Simulation summary

With DFT (r2SCAN), we obtain for the (001) surface of anatase HfO2 (space group I41/amd) (10.5 Å film) (remark: doubtful: it includes the strain energy of another functional's geometry) a surface energy of 1.46 J m-2.

Calculations on CaAgCoAs2 (space group I-4m2) with DFT (PBE) yield a cell parameter a of 4.182 Å and a lattice parameter c of 10.94 Å.

With DFT (r2SCAN), we obtain for a (101)-oriented surface of SrBaH4 (space group P4/mmm) (film thickness 14.1 Å) (remark: doubtful: it includes the strain energy of another functional's geometry) a surface energy of 0.29 J m-2.

With DFT (PBE), we obtain for a (11-20)-oriented surface of Mg2CdZnO4 (space group R-3m) (film thickness 7.7 Å) (remark: doubtful: it includes the strain energy of another functional's geometry) a surface energy of 1.52 J m-2.

With PBE0@PBE, we obtain for a (100)-oriented surface of t-ZrO2 (film thickness 14.3 Å) an ionisation energy of 7.31 eV.

With DFT (PBEsol), we obtain for a (11-20)-oriented surface of HfWC (space group P3m1) (film thickness 4.6 Å) an electron work function of 3.58 eV.

Calculations on a (110)-oriented surface of CsTlClBr (space group P4mm) (film thickness 3.4 Å) with DFT (PBEsol) yield an ionisation energy of 5.26 eV.

Calculations on a freestanding sheet of I-Cu2WS4 (space group I-42m) (layer count 1) with HSE03 yield a calculated minimum direct energy gap of 2.719 eV.

Calculations on zinc-blende GaSb (space group F-43m) with DFT (PBE) yield a mean atomic volume of 30.0 A^3/atom.

With DFT-LDA, we obtain for Ga8Te3Se3S2 (space group Pm) a calculated band gap Eg of 0.52 eV.

With DFT (PBEsol), we obtain for a neutral Hg-on-Te antisite (Hg_Te) (next to 3 Hg and 1 Zn) in CdHgZnTe3 (space group P3m1) (biaxial ε∥ = -2.4%, (0001) plane in the ordered lattice's basis, cell size 24 atoms) an average outward breathing displacement of the defect's nearest neighbours of -0.076 Å and a maximum host-atom displacement of 1.502 Å.

With AM05, we obtain for W substituting for Mo (W_Mo) in C15 ZrMo2 (space group Fd-3m) (substituted fraction x = 1/16) a density of states within about 0.4 eV of the Fermi energy of 0.604 states/eV per atom.

Calculations on ScAlN2 (space group P3m1) with hybrid DFT (HSE06) yield a calculated band gap Eg of 4.53 eV.

With DFT (PBEsol), we obtain for HfMoN2 (space group P-6m2) a cell parameter a of 2.927 Å, a lattice parameter c of 5.769 Å, a density ρ of 11.73 g/cm^3, an avg. NN distance rNN of 2.189 Å and a minimum distance between any two atoms of 2.155 Å.

With DFT (PBE), we obtain for Cd3Zn2SeTe4 (space group F222) (remark: doubtful: it relaxed to a cell whose proportions differ from the given one's by over 8%) a mean atomic volume of 32.2 A^3/atom.

Calculations on InAlO3 (space group C2/m) with DFT (PBEsol) yield a minimum distance between any two atoms of 1.758 Å.